hydrogenated amorphous silicon carbonitride (SiCN:H) with 39% H (modelled as Si36N22C28H54), reaction Si-CH3 + NH3 → Si-NH2 + CH4 of one molecule with one Si-CH3 bond, at one 1.87 Å bond picked for a low transition state, with the attacked Si bonded to 2 N and 2 C, and the leaving C to 3 H and 1 Si at angles of 109°, 110° and 114° to the bond
functional: PBE0-D3(BJ) on r2SCAN+rVV10 geometries
remark: not checked against measurements; the glass is a bond-switching model
ΔE(free molecule + empty glass → pre-reaction complex): -0.31 eV

borosilicate glass (BSG) with 4 B atoms per 15 Si atoms (Si30B8O72 cell), reaction Si-O + H2O → Si-OH + H-O of one molecule with one Si-O bond, at one 1.63 Å bond picked as typical, with the attacked Si bonded to 4 O, and the leaving O to 2 Si at an angle of 140° to the bond
functional: r2SCAN+rVV10
remark: not checked against measurements; the glass is a bond-switching model
ΔE(free molecule + empty glass → pre-reaction complex): -0.49 eV

amorphous hydrogenated silicon carbide (a-SiC:H) containing 42 at.% hydrogen (Si40C44H60 model), reaction Si-H + H2O → Si-OH + H2 of one molecule with one Si-H bond, at one 1.48 Å bond picked as typical, with the attacked Si bonded to H at 1.48, C at 1.92, C at 1.93 and C at 2.03 Å, and the leaving H to 1 Si
functional: r2SCAN+rVV10
remark: not checked against measurements; the glass is a bond-switching model
ΔE(free molecule + empty glass → pre-reaction complex): -0.22 eV

porous OSG low-k dielectric (SiCOH) with Si:CH3 = 3:2 (represented by Si27C18O45H54), reaction Si-O + NH3 → Si-NH2 + H-O of one molecule with one Si-O bond, at one 1.62 Å bond picked as typical, with the attacked Si bonded to 3 O and 1 C, and the leaving O to 2 Si at an angle of 152° to the bond
functional: r2SCAN on r2SCAN+rVV10 geometries
remark: not checked against measurements; the glass is a bond-switching model
ΔE(free molecule + empty glass → pre-reaction complex): -0.22 eV

P2O5-SiO2 glass with an atomic ratio Si:P of 8:1 (model composition Si32P4O74), reaction Si-O + H2O → Si-OH + H-O of one molecule with one Si-O bond, at one 1.6 Å bond picked as typical, with the attacked Si bonded to 4 O, and the leaving O to 2 Si at an angle of 161° to the bond
functional: r2SCAN on r2SCAN+rVV10 geometries
remark: not checked against measurements; the glass is a bond-switching model
ΔE(free molecule + empty glass → pre-reaction complex): -0.25 eV

vitreous HfAl2O5, reaction Al-O + H2O → Al-OH + H-O of one molecule with one Al-O bond, at one 1.75 Å bond picked as typical, with the attacked Al bonded to 4 O, and the leaving O to 1 Al and 2 Hf at angles of 96° and 126° to the bond
functional: r2SCAN on r2SCAN+rVV10 geometries
remark: not checked against measurements; a learned potential made the glass; other bonds change too; the search is unsure in glasses with a metal; includes a lasting rearrangement of the glass
ΔE(free molecule + empty glass → pre-reaction complex): 0.80 eV

Si28B24N54C8H10 model of amorphous SiBCN with 8 at.% hydrogen, reaction B-N + HF → B-F + H-N of one molecule with one B-N bond, at one 1.51 Å bond picked as typical, with the attacked B bonded to 2 N and 1 C, and the leaving N to 1 B and 2 Si at angles of 124° and 140° to the bond
functional: r2SCAN on r2SCAN+rVV10 geometries
remark: not checked against measurements; the glass is a bond-switching model; this glass's gap and easiest reactions may be those of defects
ΔE(free molecule + empty glass → pre-reaction complex): 0.42 eV

borophosphosilicate glass with three B and two P to 14 Si (modelled as Si28B6P4O75), reaction B-O + H2 → B-H + H-O of one molecule with one B-O bond, at one 1.37 Å bond picked as typical, with the attacked B bonded to 3 O, and the leaving O to 1 B and 1 Si at an angle of 138° to the bond
functional: r2SCAN on r2SCAN+rVV10 geometries
remark: not checked against measurements; the glass is a bond-switching model
ΔE(free molecule + empty glass → pre-reaction complex): -0.01 eV

amorphous silicon oxycarbide with 9% C and no H (modelled as Si42C10O64), reaction Si-C + NH3 → Si-NH2 + H-C of one molecule with one Si-C bond, at one 1.97 Å bond picked as typical, with the attacked Si bonded to 3 O and 1 C, and the leaving C to 4 Si at angles of 100°, 110° and 111° to the bond
functional: rev-vdW-DF2 on r2SCAN+rVV10 geometries
remark: not checked against measurements; the glass is a bond-switching model; other bonds change too
ΔE(free molecule + empty glass → pre-reaction complex): 1.39 eV

FSG (SiOF) with 7 at.% F (modeled as Si36F8O68), reaction Si-O + HCl → Si-Cl + H-O of one molecule with one Si-O bond, at one 1.62 Å bond picked for a low transition state, with the attacked Si bonded to 4 O, and the leaving O to 2 Si at an angle of 131° to the bond
functional: r2SCAN+rVV10
remark: not checked against measurements; the glass is a bond-switching model
ΔE(free molecule + empty glass → pre-reaction complex): -0.37 eV

vitreous SiO2, reaction Si-O + NH3 → Si-NH2 + H-O of one molecule with one Si-O bond, at one 1.63 Å bond picked as typical, with the attacked Si bonded to 4 O, and the leaving O to 2 Si at an angle of 126° to the bond
functional: r2SCAN on r2SCAN+rVV10 geometries
remark: not checked against measurements; a learned potential made the glass; other bonds change too
ΔE(free molecule + empty glass → pre-reaction complex): -0.08 eV

CH2-bridged OSG (SiCOH) with CH2 at 25% of the bridging sites (modeled as Si32C16O48H32), reaction Si-O + HF → Si-F + H-O of one molecule with one Si-O bond, at one 1.63 Å bond picked as typical, with the attacked Si bonded to 4 O, and the leaving O to 2 Si at an angle of 128° to the bond
functional: PBE0-D3(BJ) on r2SCAN+rVV10 geometries
remark: not checked against measurements; the glass is a bond-switching model
ΔE(free molecule + empty glass → pre-reaction complex): -0.32 eV

a-SiN:H ([H] = 20 at.%, cell composition Si44N62H26), reaction Si-H + H2S → Si-SH + H2 of one molecule with one Si-H bond, at one 1.48 Å bond picked as typical, with the attacked Si bonded to 2 H and 2 N, and the leaving H to 1 Si
functional: r2SCAN on r2SCAN+rVV10 geometries
remark: not checked against measurements; the glass is a bond-switching model; other bonds change too
ΔE(free molecule + empty glass → pre-reaction complex): 1.36 eV

vitreous TiSi2O6, reaction Ti-O + H2O → Ti-OH + H-O of one molecule with one Ti-O bond, at one 1.79 Å bond picked as typical, with the attacked Ti bonded to 4 O, and the leaving O to 1 Si and 1 Ti at an angle of 165° to the bond
functional: r2SCAN on r2SCAN+rVV10 geometries
remark: not checked against measurements; a learned potential made the glass; other bonds change too; the search is unsure in glasses with a metal; counted from a lower form of the glass
ΔE(free molecule + empty glass → pre-reaction complex): -0.68 eV

vitreous Si2N2O, reaction Si-N + H2 → Si-H + H-N of one molecule with one Si-N bond, at one 1.73 Å bond picked as typical, with the attacked Si bonded to 1 O and 3 N, and the leaving N to 3 Si at angles of 86° and 119° to the bond
functional: rev-vdW-DF2 on r2SCAN+rVV10 geometries
remark: not checked against measurements; a learned potential made the glass
ΔE(free molecule + empty glass → pre-reaction complex): 0.88 eV

amorphous SiO2 containing one OH for every six silicon atoms (simulated as Si36O75H6), reaction Si-O + HCl → Si-Cl + H-O of one molecule with one Si-O bond, at one 1.64 Å bond picked as typical, with the attacked Si bonded to 4 O, and the leaving O to 2 Si at an angle of 132° to the bond
functional: PBE0-D3(BJ) on r2SCAN+rVV10 geometries
remark: not checked against measurements; the glass is a bond-switching model; includes a lasting rearrangement of the glass
ΔE(free molecule + empty glass → pre-reaction complex): -0.24 eV